DFT results

| Crystal | Symmetry | System | Method | Remark | Result |
|---|---|---|---|---|---|
| monoclinic HfO$_2$ | - | (Ti$_\text{Hf}$ + V$_\text{O}$) complex, charge -2, spin 1, on the O site with 4 Hf at a mean 2.20 Å, about C1 symmetry, nucleus: O with 2 Hf at 1.98 to 2.04 Å and 1 Ti at 2.17 Å, 2.17 Å from the atom with the most spin | r2SCAN on HSE06 geometries | the sign means little, as η is near 1 | ¹⁷O quadrupolar coupling constant C$_Q$ 0.52 MHz |
| α-Al2O3 | R-3c | Si on Al's site next to interstitial H, charge -1, spin 1/2, about C3 symmetry, nucleus: O with 1 Si at 1.80 Å and 3 Al at 1.87 to 1.96 Å, 1.8 Å from the atom with the most spin, mean of 3 alike | r2SCAN on HSE06 geometries | - | ¹⁷O quadrupolar coupling constant C$_Q$ 2.56 MHz; spin density integrated over the atom's Voronoi cell 0.068 electrons |
| alpha-quartz SiO$_2$ | - | (As$_\text{Si}$ + P$_\text{Si}$) complex, charge -1, spin 1/2, about C1 symmetry, nucleus: O with 1 Si at 1.58 Å and 1 As at 2.07 Å, 2.07 Å from the atom with the most spin | DD-PBE0 on HSE06 geometries | this charge is never the stable one; the sign means little, as η is near 1 | ¹⁷O quadrupolar coupling constant C$_Q$ 2.65 MHz |
| InGaZnO$_4$ | P2/m, No. 10 | (N$_\text{O}$ + V$_\text{In}$) complex, Ga and Zn ordered in rows, charge 0, spin 1, on the In site with 6 O at a mean 2.19 Å and the O site with 1 Ga and 3 In at a mean 2.15 Å, about C1 symmetry, nucleus: O with 2 Ga at 1.87 to 2.19 Å and 2 Zn at 1.95 to 1.97 Å, 3.06 Å from the atom with the most spin | HSE | the sign means little, as η is near 1 | ¹⁷O quadrupolar coupling constant C$_Q$ 2.60 MHz; quadrupolar asymmetry parameter η$_Q$ 0.94 |
| hexagonal GeO$_2$ | - | F$_\text{O}$, charge 0, spin 1/2, about C1 symmetry, nucleus: O with 2 Ge at 1.75 Å, 3.33 Å from the atom with the most spin | r2SCAN on HSE06 geometries | this charge is never the stable one | ¹⁷O quadrupolar coupling constant C$_Q$ -7.40 MHz; spin density integrated over the atom's Voronoi cell 0.012 electrons |
| monoclinic ZrO2 | P21/c | interstitial O next to interstitial O, charge +1, spin 1/2, about C1 symmetry, nucleus: O with 3 Zr at 2.07 to 2.15 Å and 1 O at 2.24 Å, 2.24 Å from the atom with the most spin | r2SCAN on HSE06 geometries | - | ¹⁷O quadrupolar coupling constant C$_Q$ -1.71 MHz; spin density integrated over the atom's Voronoi cell 0.168 electrons |
| β-Ga2O3 | C2/m | F on O's site next to a vacancy of Ga, charge 0, spin 1, on the Ga site with 4 O at a mean 1.84 Å and the O site with 3 Ga at a mean 1.91 Å, about C1 symmetry, nucleus: O with 3 Ga at 1.87 to 2.01 Å, 3.18 Å from the atom with the most spin | PBEsol on HSE06 geometries | the sign means little, as η is near 1 | ¹⁷O quadrupolar coupling constant C$_Q$ -4.07 MHz |